{"formula": "NbW2Mo", "case": "slab model of the (010) surface, ~9 Å thick, indexed on the ordered crystal's axes, outermost Mo replaced by V", "xc": "r2SCAN meta-GGA", "work function φ [eV]": 4.67}
{"formula": "YPtNi(10-10) surface", "sg": "P-62m, hexagonal", "case": "t_film = 17.6 Å", "xc": "r2SCAN meta-GGA", "work function φ [eV]": 3.36}
{"formula": "La6InSn2(10-10) surface", "sg": "P-62m, hexagonal", "case": "t_film = 15.0 Å", "xc": "HSE06 hybrid DFT", "work function φ [eV]": 2.70}
{"formula": "Co2CuAl3(110) surface", "sg": "P4/mmm, tetragonal", "case": "t_film = 8.0 Å", "xc": "r2SCAN meta-GGA", "work function φ [eV]": 4.83}